Calculated properties

According to PET-OMat-S (machine-learned potential), ordered ScHf₀.₅Zr₁.₅Zn₃ in No. 107 has a volume of 18.5 Å³/atom.